Simulation summary

Cs2Mg2PSb (P4mm) was studied in DFT (r2SCAN), where its ΔH_f equals -0.73 eV/atom.
cubic Li2PdGa (F-43m) was studied in PET-OMAD-S (machine-learned potential), where its ΔH_f equals -0.54 eV/atom.
hexagonal Mg5Zn (P-6m2) was studied in DFT (PBEsol), where its ΔH_f equals 0.01 eV/atom.
ScHfAl4 (F-43m) was studied in DFT (r2SCAN), where its ΔH_f equals -0.52 eV/atom.
Within DFT (PBEsol), VAl (Cmmm) is found to have a ΔH_f of -0.22 eV/atom.
Ti2Nb5 (R-3m) was studied in MACE-MPA-0 (machine-learned potential), where its ΔH_f equals 0.01 eV/atom.
tetragonal BaRhIrSn2 (I-4m2) was studied in hybrid DFT (HSE06) (remark: doubtful: it includes the strain energy of another functional's geometry), where its ΔH_f equals -0.62 eV/atom.
orthorhombic In3GaTe4 (Cmcm) was studied in hybrid DFT (HSE06), where its ΔH_f equals -0.37 eV/atom.
Within PET-OMAD-S (machine-learned potential), In4SbP3 (Pm-3m) is found to have a ΔH_f of 0.06 eV/atom.
tetragonal BaZrPt (P4/nmm) was studied in MACE-MPA-0 (machine-learned potential), where its ΔH_f equals -0.64 eV/atom.
Within PET-OMat-S (machine-learned potential), hexagonal Ru3Ir (P63/mmc) is found to have a ΔH_f of -0.05 eV/atom.
Within hybrid DFT (HSE06), orthorhombic Ti3SnO8 (Immm) is found to have a ΔH_f of -2.79 eV/atom.
Within DFT (r2SCAN), orthorhombic FrNa3I4 (Cmmm) is found to have a ΔH_f of -1.59 eV/atom.
Within DFT (PBEsol), tetragonal Ga3Al4Sb7 (I-4m2) is found to have a ΔH_f of -0.12 eV/atom.
orthorhombic Mg7ZnO8 (Cmmm) was studied in WC (remark: doubtful: it includes the strain energy of another functional's geometry), where its ΔH_f equals -2.80 eV/atom.
cubic Pb2FeNbO6 (Fm-3m) was studied in revTPSS (remark: not the ground state), where its ΔH_f equals -1.65 eV/atom.
monoclinic TaMoIr10 (C2/m) was studied in vdW-DF-C09 (remark: doubtful: it includes the strain energy of another functional's geometry), where its ΔH_f equals -0.32 eV/atom.
Within DFT (PBEsol), Y3TiN4 (Cmmm) is found to have a ΔH_f of -1.76 eV/atom.
Within DFT (PBEsol), orthorhombic PbTi2SnO6 (Amm2) is found to have a ΔH_f of -2.38 eV/atom.
Within mBEEF, orthorhombic ScTaIr2 (Cmmm) is found to have a ΔH_f of -0.74 eV/atom.
Zr8MgAl (P4/m) was studied in PET-OMat-S (machine-learned potential), where its ΔH_f equals -0.08 eV/atom.
NbNiPt (C2/c) was studied in DFT (r2SCAN), where its ΔH_f equals -0.50 eV/atom.
Mg4Pd2GaAl (P-6m2) was studied in LAK (remark: doubtful: it includes the strain energy of another functional's geometry), where its ΔH_f equals -0.43 eV/atom.
Within r²SCAN+rVV10, rhombohedral PbIn2S2Te2 (R3m) is found to have a ΔH_f of -0.51 eV/atom.